First-principles data

DFT (r2SCAN) predicts that Nb₆PdPt in Pm3̄ has a formation energy from the elements of -0.31 eV per atom.

DFT (r2SCAN) gives a (001)-oriented BaZnIn₃ surface in I4mm (remark: on the Ba side of (001), N next to Ba, H to In) a r²SCAN co-adsorption energy of adjacent NH₃ fragments of -0.30 eV.

DFT (r2SCAN) gives AgRh₂S₄ in Fd3̄m a mean atomic volume of 18.3 Å³/atom.

DFT (r2SCAN) predicts that a (011̄1)-oriented Ti₃Mn₂Rh surface in P3̄m1 has a γ_surf of 2.03 J/m^2.

DFT (r2SCAN) predicts that WTe₇S₈O₃₂ in P1 has a mean atomic volume of 15.7 Å³/atom.

r²SCAN+rVV10 predicts that α-tungsten carbide has a theoretical bandgap of 0.00 eV. Experiment gives it a band gap of 0 eV (a metal, no gap).

DFT (r2SCAN) gives La₆NbO₁₂ in R3̄ a max. atomic moment of 0.15 μ_B, a magnetization of 0.04 T and an energy by which FM order is favored over the best competing order of 11 meV per magnetic atom.

DFT (r2SCAN) gives Sc17IrMo3O36 in P1 a mean atomic volume of 11.3 Å³/atom.

HSE06, as a correction to r²SCAN+rVV10 gives a (001)-oriented Sn₅(BF₄)F₉ surface in P2₁/c a HSE06 ionization potential of 7.07 eV and an electron affinity (EA) from the HSE06 hybrid functional of 2.14 eV.

RPBE predicts that Y₃HfIr₄ in P4/mmm (compare: mixture) has a GGA-RPBE energy gap of 0.00 eV.

r²SCAN+rVV10 gives Hg3Cd8OsSe12 in P1 a max. atomic moment of 0.90 μ_B, a magnetization of 0.00 T and an energy by which FM order is favored over the best competing order of -19 meV per magnetic atom.

r²SCAN+rVV10, averaged at 300 K predicts that ZnSbO₂Cl in P2₁/m has a direction-averaged hole mass of 1.15 m_e.

DFT (r2SCAN) predicts that Ho₂NiIn in P4/mmm has a calculated density of 9.42 g/cm³, a ΔE vs. competing phases of 44 meV per atom and a N(EF) of 0.50 per eV per atom.

r²SCAN+rVV10 predicts that TiSi2O6 in C2/c has a formation energy from the elements of -3.10 eV per atom.

r²SCAN+rVV10 gives InGeS₃ in P3̄1m a magnetic moment of 0.00 μB/atom.

DFT (r2SCAN) gives a (221)-oriented TbTh₃ surface in Pm3̄m a workfunction of 3.30 eV.

DFT (r2SCAN) predicts that a (203̄)-oriented Gd₈Al₇SbO₂₄ surface in P1̄ has a γ_surf of 1.12 J/m^2.

r²SCAN+D4 gives discandium carbide (Sc₂C) in P3̄m1 a mean atomic volume of 17.9 Å³/atom.

DFT (r2SCAN) gives HfTiRu₂ in Fm3̄m a formation energy from the elements of -0.82 eV per atom.

DFT (r2SCAN) gives Rb2Ga4O7 in P-31m a shear modulus of 75 GPa and a modulus of elasticity of 191 GPa.

r²SCAN+U+rVV10 predicts that gallium vanadate (GaVO₄) in Cmcm has a formation energy from the elements of -2.25 eV per atom.

DFT (r2SCAN) gives TiV₂C₃ in C2/m a bulk modulus K of 302 GPa.

hybrid DFT (HSE06) predicts that Pr₁₅BiI₁₆O₈₀ in C2 (remark: 4f levels left out) has a theoretical band-gap energy (incl. SOC) of 3.18 eV.

DFT (r2SCAN) gives Hf2AuAl3 in R-3m a mean atomic volume of 17.2 Å³/atom.

DFT (r2SCAN) predicts that Ba₂₄Sr₇MnO₃₂ in R3m (remark: the magnetic order is undecided) has a magnetic moment of 0.08 μB/atom.

DFT (r2SCAN) predicts that Mg₂MnPd₆ in P4₂/mnm has a bulk modulus K of 137 GPa.

the study of a defect (r²SCAN, against HSE06's band edges) predicts that a Pd substitutional on Hf in m-hafnium oxide has a defect formation energy at mid-gap under the most favorable growth conditions of 1.47 eV.

r²SCAN+D4 gives Pr₃P₂ in R3̄m a calculated density of 5.38 g/cm³, a ΔE vs. competing phases of 37 meV per atom and a N(EF) of 0.33 per eV per atom.

DFT (r2SCAN) gives a (110)-oriented Mg₂MnGa₃ surface in Cmcm (remark: on (110), next to Mg and Mn) a r²SCAN co-adsorption energy of adjacent NH₃ fragments of -0.45 eV.

r²SCANh gives Y₇MgNb₈O₃₂ in P1 a mean atomic volume of 12.1 Å³/atom.

hybrid DFT (HSE06) gives TlV₃O₈ in P2₁/m a theoretical bandgap of 3.35 eV.

hybrid DFT (HSE06) predicts that Tb₂SnTe in R3̄m has a mean atomic volume of 30.2 Å³/atom.